First-principles data

With LDA (VWN), we obtain for orthorhombic Pt3In3Sn2 (Pmm2) a D(E) averaged from about 0.2 eV below to about 0.2 eV above E_F of 0.362 states/eV per atom.
Calculations on tetragonal HfTiN2 (P4/mmm) (-1% biaxial strain parallel to (001)) with PBEsol yield a lowest optical phonon frequency at Γ (imaginary shown as negative) of 211.3 cm-1.